HSE06-D3(BJ)//r2SCAN+rVV10 run on a-Si₃N₄ with 4.3 NH₂/nm² and 4.3 NH/nm², Mo(CO)6 adsorbed on a full inhibitor layer of butanal (bound by butanal → C4H8O*; 0.9 per nm²), 1.16 nm² cell (remark: not checked against measurements; one patch of a glass that a learned potential made; the slab has a lower form) finished: energy of molecular adsorption, with negative values meaning bound = -0.69 eV
rev-vdW-DF2//r2SCAN+rVV10 run on bare Ru(0001) slab, triethylaluminium adsorbed on a full inhibitor layer of (dimethylamino)trimethylsilane (bound by SiMe3(NMe2) → SiC5H14N* + ½ H2; 1.9 per nm²), less one molecule per cell,, 1.57 nm² cell (remark: not checked against measurements) finished: energy of molecular adsorption, with negative values meaning bound = -2.03 eV
optB88-vdW//r2SCAN+rVV10 run on methylated amorphous SiO2 (a model of SiOCH), with 2.8 Si-CH3 and 1.4 OH per nm², carrying the product of O-H* + Ru(dmbd)(CO)3 → O-Ru(CO)3(dmbd·H)*, H2 adsorbed, 1.45 nm² cell (remark: not checked against measurements; one patch of a glass that a learned potential made; the slab may have a lower form) finished: energy of molecular adsorption, with negative values meaning bound = -0.10 eV
rev-vdW-DF2//r2SCAN+rVV10 run on bare Cu(111) slab, (diisopropylamino)silane adsorbed, 0.88 nm² cell (remark: this method missed its lab check on desorption) finished: energy of molecular adsorption, with negative values meaning bound = -0.74 eV
HSE06-D3(BJ)//r2SCAN+rVV10 run on amorphous Al2O3 with 7.2 OH per nm², bis(ethylcyclopentadienyl)ruthenium adsorbed on a full inhibitor layer of ethanol (bound by EtOH + OH* → C2H5O* + H2O; 5.4 per nm²), 1.11 nm² cell (remark: not checked against measurements; one patch of a glass that a learned potential made; the slab has a lower form) finished: energy of molecular adsorption, with negative values meaning bound = -0.74 eV
optB88-vdW//r2SCAN+rVV10 run on bare Mo(110) slab, CF3C2H4SH adsorbed, 1.12 nm² cell (remark: not checked against measurements) finished: energy of molecular adsorption, with negative values meaning bound = -1.69 eV
optB88-vdW//r2SCAN+rVV10 run on bare TiN(100), MoCl5 adsorbed on a full inhibitor layer of acetic acid (bound by AcOH → C2H3O2* + ½ H2; 5.6 per nm²), 1.78 nm² cell (remark: not checked against measurements; the adsorbed precursor is ionized, so this holds only at about one per cell) finished: energy of molecular adsorption, with negative values meaning bound = -1.73 eV
rev-vdW-DF2//r2SCAN+rVV10 run on bare W(110), Mo(CO)6 adsorbed on a full inhibitor layer of (dimethylamino)trimethylsilane (bound by SiMe3(NMe2) → SiC5H14N* + ½ H2; 2.0 per nm²), less one molecule per cell,, 1.48 nm² cell (remark: not checked against measurements) finished: energy of molecular adsorption, with negative values meaning bound = -0.55 eV
optB88-vdW//r2SCAN+rVV10 run on amorphous HfO2 with 6.7 OH per nm², bis(ethylcyclopentadienyl)ruthenium adsorbed on a full inhibitor layer of (dimethylamino)trimethylsilane (bound by SiMe3(NMe2) + H* → SiC3H9* + C2H7N; 2.5 per nm²), 1.19 nm² cell (remark: not checked against measurements; one patch of a glass that a learned potential made) finished: energy of molecular adsorption, with negative values meaning bound = -1.16 eV
r2SCAN+rVV10 run on bare C54-TiSi2(001), tricarbonyl(trimethylenemethane)ruthenium adsorbed on a full inhibitor layer of aniline (bound by aniline → C6H6N* + H*; 4.5 per nm²), less one molecule per cell,, 1.57 nm² cell (remark: not checked against measurements; the slab has a lower form) finished: energy of molecular adsorption, with negative values meaning bound = -0.64 eV
ωB97M-V//r2SCAN+rVV10 run on a-Ta₂O₅ slab with 4.7 surface OH per nm², tetrakis(dimethylamido)hafnium adsorbed on a full inhibitor layer of butanethiol (bound by BuSH + OH* → C4H9S* + H2O; 3.1 per nm²), 1.27 nm² cell (remark: not checked against measurements; one patch of a glass that a learned potential made; the slab has a lower form) finished: energy of molecular adsorption, with negative values meaning bound = -1.86 eV
rev-vdW-DF2//r2SCAN+rVV10 run on model ruthenium native oxide, disordered RuO₂ on Ru(0001), OH density 3.8 per nm², HfCl4 adsorbed, 1.57 nm² cell (remark: not checked against measurements; includes a change of the surface's moments; its electronic state is in doubt; one patch of a glass that a learned potential made) finished: energy of molecular adsorption, with negative values meaning bound = -1.64 eV
r2SCAN+rVV10 run on hydroxylated monoclinic ZrO2(-111), with 4.5 bridging OH per nm², tetrakis(dimethylamido)hafnium adsorbed on a full inhibitor layer of butanethiol (bound by BuSH + OH* → C4H9S* + H2O; 3.0 per nm²), 1.33 nm² cell (remark: not checked against measurements) finished: energy of molecular adsorption, with negative values meaning bound = -1.01 eV
optB88-vdW//r2SCAN+rVV10 run on OH-covered wurtzite CoO(0001) (5.7 bridging OH/nm²) as a model for the native oxide on Co, HfCl4 adsorbed on a full inhibitor layer of butanethiol (bound by BuSH + OH* → C4H9S* + H2O; 5.7 per nm²), 1.40 nm² cell (remark: not checked against measurements; this method nearly closes the oxide's gap) finished: energy of molecular adsorption, with negative values meaning bound = -0.43 eV